Computed values

We ran r2SCAN on La3Au4Zn2 (C2/m) and found that its La 5d partial density of states at the Fermi level per eV per La atom is 1.21, its La 4f partial density of states at the Fermi level per eV per La atom is 0.15, its Au 5d partial density of states at the Fermi level per eV per Au atom is 0.053 and its Zn 3d partial density of states at the Fermi level per eV per Zn atom is 0.006.